First-principles data

Crystal, Method, Remark, Result
selenium ad-atom on a single freestanding sheet of 2H-phase WS2, rev-vdW-DF2, not checked against measurements, formation energy when neutral (from solid Se) 1.34 eV
W-site Pt in free-standing 2H-WSe2 single layer, rev-vdW-DF2, not checked against measurements, formation energy when neutral (from fcc Pt and bcc W) 3.56 eV
vacant S site in free-standing monolayer 2H-MoS2, HSE06, not checked against measurements, formation energy when neutral (from α-S) 2.91 eV; formation energy when neutral (Mo-rich) 1.45 eV; formation energy when neutral (S-rich) 2.91 eV
Pt on Mo's site in free-standing monolayer 2H-MoTe2, rev-vdW-DF2, "a lower bound, as the guest's own compounds aren't counted; not checked against measurements", "formation energy when neutral (Mo-rich, with Pt from fcc Pt) 2.14 eV; formation energy when neutral (Te-rich, with Pt from fcc Pt) 1.61 eV"